compound	space group	case	theory	remark	result
hexagonal lanthanum oxide	-	complex formed by a Hf-on-La substitution and interstitial O ($\mathrm{Hf_{La}}$–$\mathrm{O_{i}}$), most favourable atomic arrangement for each defect charge	HSEsol	not checked against measurements	lowest diagonal component of the elastic dipole tensor in its principal axes, for charge state -1 and a Fermi level at the valence band edge (positive if it swells the crystal) 0.1 eV; elastic dipole P$_{mid}$ (intermediate eigenvalue, positive for outward expansion of the crystal), charge -1, E$_F$ = VBM 0.1 eV; P$_{max}$(q = -1, E$_F$ = E$_{VBM}$), largest eigenvalue of the elastic dipole tensor (positive = expansion) 8.5 eV
dissociation of adsorbed (CH$_3$)$_3$CNH$_2$ into adsorbed CH$_3$C(CH$_2$)(CH$_3$)NH$_2$ and H on Cl-precovered Ir(111) (6.8 Cl atoms per nm²)	-	slab area 1.03 × 10⁻¹⁴ cm² per cell	harmonic transition-state theory on rev-vdW-DF2	this method missed its lab check on clean surfaces' barriers; any barrier to entering the layer is left out; may be too fast, as any rise to the separated fragments isn't counted	log10(s$_r$) at 300 °C, with s$_r$ the reactive sticking coefficient without blocking by the layer 0.0
α-cristobalite SiO$_2$(101) slab terminated by 4.9 single Si–OH groups per nm² of surface	-	etch step (*O)3SiF + HF(g) → (*O)2SiF2 + *OH (HF breaking the Si-O back bond; biaxially strained by +4%), simulation box with 1.76 nm² in-plane area	r²SCAN+rVV10	charges from the smooth valence density	Bader charge of the reacting Si atom at the transition state 3.27 e; Bader charge of the reacting O atom at the transition state -1.55 e; Bader charge of the reacting F atom at the transition state -0.80 e; Bader charge of the reacting H atom at the transition state 0.69 e
a bilayer of HfSSe (S-Hf-Se from the bottom) on ZrS2 in AbC BaC stacking	-	sites lettered from the bottom, anions in capitals, strained to a common lattice	rev-vdW-DF2	not checked against measurements	change in electrostatic potential from the bottom vacuum to the top vacuum -24.2 mV; rigid-layer shear (C) mode frequency 14.3 cm^-1; interlayer breathing mode frequency in the rigid-layer approximation 34.8 cm^-1
reaction Ru(tmm)(CO)3* → Ru(CO)3* + tmm* on Al-terminated RuAl(100) precovered with 14.9 Al per nm²	-	1.61 nm² cell, tmm: trimethylenemethane	rev-vdW-DF2	this method missed its lab check on clean surfaces' barriers; the surface itself rearranges; an adsorbed state may be short-lived; the barrier may be far too high, as the path may not begin at the reactant's lowest pose; the layer is metastable; the path may rise further; only an estimate, as no saddle converged	activation energy from the adsorbed reactant 0.86 eV
acac loss from adsorbed AlH$_2$(acac), giving AlH$_2$* + acac*, on Pt(111)	-	acac: acetylacetonate	harmonic transition-state theory on RPBE//rev-vdW-DF2	the path may rise further; only an estimate, as no saddle converged; further bonds break past the saddle; the reactant is unbound in this method, so this means little	log10 of the forward rate coefficient in s⁻¹ at 200 °C 10.8; log10 of the forward rate coefficient in s⁻¹ at 300 °C 11.1; log10 of the forward rate coefficient in s⁻¹ at 400 °C 11.3
amorphous SiO$_2$ layer between (110)-oriented molybdenum electrodes with an additional 1.8 oxygen atoms per square nanometre	-	Si atom (bonded to 3 O at 1.64 to 1.70 Å and 1 N at 1.74 Å; bonded to the added N; 3.0 Å into the amorphous SiO2 from the electrode's outer plane) at N on O's site (1.5 Å outside the electrode's outer plane) in a stack	r²SCAN ΔSCF	atoms' shifts narrowly missed their lab check; one small model of the interface; the stack has a lower, rebuilt form; the oxide's binding energies are probably too high	Fermi-level-referenced Si 2p binding energy (calibrated with one measured line) 102.57 eV
gaseous Zn(SiMe3)2	-	name: bis(trimethylsilyl)zinc	binary-encounter-Bethe (BEB) theory on G0W0 levels//ωB97X-D3(BJ)	not checked against measurements	electron energy at which the ionization cross section peaks 67 eV
gaseous nitrosyl fluoride (FNO)	-	F atom (bonded to N), isolated gas-phase molecule	CCSD(T) with a fixed core hole on r²SCAN+rVV10 geometries	-	ΔBE(F 1s) vs. F bonded to H in HF(g) -2.86 eV
m-hafnium oxide	-	complex formed by a N-on-O substitution and an O vacancy (NO–VO), 3-fold Hf-coordinated O site (mean distance 2.08 Å) and 3-fold Hf-coordinated O site (mean distance 2.08 Å), total magnetic moment 0 μB for q = +3 and 1 μB for q = +2, metastable configuration for q = +3	HSE06 hybrid DFT	a lower electronic state was found; one charge is never the lowest (negative U); such values missed their lab check	Franck–Condon relaxation energy in charge state +3 after a vertical transition from charge state +2 2.15 eV; Franck–Condon relaxation energy in charge state +2 after a vertical transition from charge state +3 3.65 eV
amorphous-state HfOF$_2$	-	reaction HfBr4* → Hf vacancy + HfBr4(g) at a top Hf atom (originally bonded to 6 F), periodic surface cell, 1.39 nm² in area	HSE06-D3(BJ)//r²SCAN+rVV10	not checked against measurements; a state may be metastable; one site of one small amorphous model	E$_{des}$(etch product) 2.11 eV
Zn on Hf's site near the interface of amorphous HfO2 on amorphous InGa3Zn2O8	-	1.0 Å into the amorphous HfO2 from interface 1, at a site bonded to 5 O, Fermi level at the VBM of amorphous InGa3Zn2O8, against hcp Zn and hcp Hf	HISS	one site in one model; not converged with the cell's size; a hybrid's energy for a metal is a doubtful reference; not checked against measurements	formation energy, charge state -2 13.95 eV
GeTe	R3m	polar rhombohedral structure, in hydrostatic tension	r2SCAN meta-GGA	-	ΔV/V$_0$ at an average linear strain of 0.8% 2.4 %; ΔV/V$_0$ at an average linear strain of 2% 6.1 %; ΔV/V$_0$ at an average linear strain of 3% 9.1 %; ΔV/V$_0$ at an average linear strain of 3.5% 10.6 %; ΔV/V$_0$ at an average linear strain of 4% 12.0 %; ΔV/V$_0$ at an average linear strain of 4.4% 13.3 %
WOF$_4$ adsorbed on Si-terminated tetragonal WSi$_2$(112) precovered with 4.8 CH$_3$ per nm²	-	slab area 1.24 × 10⁻¹⁴ cm² per cell	rev-vdW-DF2	-	adsorbate net charge from Bader charge analysis -0.27 e; adsorption-induced work function shift Δφ 0.83 eV; highest harmonic wavenumber of the adsorbate 1022 cm^-1
single Zr-for-Si substitution 2.6 Å under the mixed Si–Ti termination of Ti$_5$Si$_3$(0001)	-	-	BEEF-vdW on rescaled rev-vdW-DF2 geometries	the same calculation in rev-vdW-DF2 missed its lab check on pure metals	reaction energy ΔE for host + Zr(s) → Zr-substituted host + Si(s) 3.60 eV; energy of the impurity at this site relative to the same kind of site 5.1 Å deep (negative means more stable here) -0.33 eV
HfB2	P6/mmm	Cl trapped at a vacancy of Hf, Cl next to 4 B and 2 Hf	r2SCAN meta-GGA	-	net Bader charge of chlorine -0.66 e; Cl Bader volume 14.3 Å³